Computed values

When Cr3Al2Ga2 (space group Cmmm) is calculated with r²SCAN, the total magnetic moment per atom is 1.27 μ_B/atom.

When Cd3Hg3S4Te2 (space group P3m1) is calculated with MACE-MPA-0 (machine-learned potential), the bulk modulus is 41 GPa.